We ran r2SCAN on Al₃Cr (Pm-3m, cubic) and found that its shear modulus is 78 GPa and its modulus of elasticity in tension is 188 GPa.
We ran r²SCAN+rVV10 on LiS₂Zr (R-3m, rhombohedral) and found that its formation enthalpy is -1.77 eV/atom.
We ran r2SCAN on Mg₂SnZr (P4/mmm, tetragonal) and found that its shear modulus is 53 GPa and its modulus of elasticity in tension is 128 GPa.
When ZnTiNb2O8 (C2/c) is calculated with DD-RSH-CAM with spin-orbit coupling, the theoretical DD-RSH-CAM direct–fundamental gap difference E_g,dir − E_g is 0.01 eV.
When BaCaSn (Pnma, orthorhombic) is calculated with Boltzmann equation in r²SCAN+rVV10, the relative coherence contribution to the lattice thermal conductivity at room temperature (BTE, r2SCAN) is 4.23 %, the κ_L anisotropy (max/min) at room temperature from the r²SCAN phonon BTE is 1.22, the smallest eigenvalue of the κ_L tensor at room temperature (r2SCAN-BTE) is 1.63 W m-1 K-1, the mean fractional phonon linewidth ⟨Γ/ω⟩ at room temperature from vdW-corrected r²SCAN is 1.3 % and the BTE-calculated mean phonon thermal conductivity κ_ph at room temperature using the r²SCAN functional is 1.75 W m-1 K-1.
When GaAl4Sb5 (Imm2) is calculated with DD-r²SCANH with spin-orbit coupling, the minimum direct energy gap less the fundamental gap with the dielectric-dependent hybrid DD-r²SCANH is 0.28 eV.
When the (110) face of BiK₂Sn (Pbcm, orthorhombic) is calculated with r2SCAN, the WF is 1.74 eV.
When Te₃Tl₂ (Cc, monoclinic) is calculated with HSE06, the theoretical energy band gap is 0.88 eV. Experimentally, Te3Tl2 (C2/c) has a band gap of 0.7 eV.
When B₂C₂Y (P4/mbm, tetragonal) is calculated with optB86b-vdW, the formation enthalpy is -0.52 eV/atom.
When Gd2S3-type O₃Y₂ is calculated with r2SCAN, the shear modulus is 74 GPa and the modulus of elasticity in tension is 193 GPa. Experiment gives O3Y2 (Ia-3) a shear modulus of 67 GPa. Experiment gives O3Y2 (bixbyite, Ia-3) a Young's modulus of 175 GPa.
When Sn₃Te₄ (R-3m, rhombohedral) is calculated with r²SCAN+rVV10, the transport spin polarization (negative if minority spins dominate) is 0.00 %, the √⟨v_F²⟩ is 4.77 10⁵ m/s, the ħω_p (minimum over directions) is 2.93 eV, the resistivity scaling figure of merit ρ_0 × λ is 23.9 10⁻¹⁶ Ω m², the resistivity–mean free path product along the most favorable axis is 22.9 10⁻¹⁶ Ω m² and the ρ × λ (worst-case axis) is 26.4 10⁻¹⁶ Ω m².
We ran r2SCAN on AgSSc₃ (Pnma, orthorhombic) and found that its phonon-limited resistivity at room temperature along the most conductive direction (r2SCAN) is 46.19 μΩ·cm.